{"compound": "Sn7Si5", "space_group": "Pm", "system": "neutral Sn-on-Si antisite (site 4 of 5), 24-atom cell", "method": "r²SCAN+rVV10", "theoretical largest spacing between adjacent energy levels near the Fermi level [eV]": 0.229, "theoretical HOMO-LUMO energy gap ΔEHL [eV]": 0.229}
{"compound": "Sr4OCl6", "space_group": "P63mc", "system": "lead-on-strontium substitution (10-fold site), 1 out of 16", "method": "DD-RSH-CAM", "theoretical largest spacing between adjacent energy levels near the Fermi level [eV]": 6.889, "theoretical HOMO-LUMO energy gap ΔEHL [eV]": 6.889}
{"compound": "HfI3", "space_group": "P-31m", "system": "neutral Hf vacancy, 24-atom cell", "method": "HSE06+D3(BJ)", "theoretical largest spacing between adjacent energy levels near the Fermi level [eV]": 1.333, "theoretical HOMO-LUMO energy gap ΔEHL [eV]": 1.333}
{"compound": "CdZnGeO4", "space_group": "Cm", "method": "DD-PBE0", "theoretical largest spacing between adjacent energy levels near the Fermi level [eV]": 2.706, "theoretical HOMO-LUMO energy gap ΔEHL [eV]": 2.706}